DFT results

Compound & Space group & System & Method & Remark & E$_{vac}$ − E$_{F}$ [eV] \\
\hline
Mo3 Ti4(010) surface & Cm, monoclinic & d$_{slab}$ = 4.7 Å & optPBE-vdW & - & 3.70 \\
Mo2 Se4 Te2 Zr1 & - & neutral molybdenum vacancy (next to 3 Se and 3 Te) in a sheet, simulation box of 27 atoms & PBEsol & doubtful & 4.88 \\
ordered CoGa$_{0.5}$Al$_{0.5}$ & - & (110) thin film, thickness ≈ 8 Å, Hf substituted for the outermost Al & HSEsol & - & 4.44 \\
Al1 Co1 Nb1(001) surface & Pnma, orthorhombic & d$_{slab}$ = 10.9 Å & r2SCAN & - & 4.04 \\
CoCu4 & - & (0001) film, about 10 Å thick ({111} on the underlying cubic axes) & WC & - & 4.97 \\
Al1 Au2 La1 Zn1 & - & (100) thin film, with a thickness of about 8 Å & PBEsol & - & 3.75 \\
VSn2 & - & (0001) film, about 7 Å thick, with Ge for the outermost Sn & PBEsol & - & 4.43 \\
Ge2 Ru2 Sr1(100) surface & I4/mmm, tetragonal & d$_{slab}$ = 8.6 Å & LDA & - & 4.23 \\
Al1 Nb1 Rh2 & - & (110) thin film, thickness ≈ 8 Å, Ga substituted for the outermost Al & optB88-vdW & - & 4.77 \\
N3 O2 Zr8(110) surface & C2/m, monoclinic & d$_{slab}$ = 11.0 Å & r2SCAN & - & 3.02 \\
Au1 Zr8(100) surface & I4/mmm, tetragonal & d$_{slab}$ = 9.5 Å & PBEsol & - & 3.47 \\
Co1 Mg1 O3(0001) surface & R$\bar{3}$, rhombohedral & d$_{slab}$ = 9.0 Å & optPBE-vdW & - & 7.20 \\
Mn1 Mo1 Nb1 Ta1(110) surface & P4mm, tetragonal & d$_{slab}$ = 8.8 Å & r2SCAN & doubtful: the cells may be in different spin or electronic states, so their differences needn't come from the stated change & 4.55 \\
N3 Ru1 Ta2(10$\bar{1}$0) surface & P$\bar{6}$2m, hexagonal & d$_{slab}$ = 13.3 Å & WC & - & 4.54 \\
Be1 Sb2 Sn1 & - & (110) thin film, thickness ≈ 11 Å, indices referred to the ordered cell & r2SCAN & - & 4.67 \\
LaVN2 & P3121 & (10-10) surface, 11.2 Å film & HSE06 & doubtful & 2.99 \\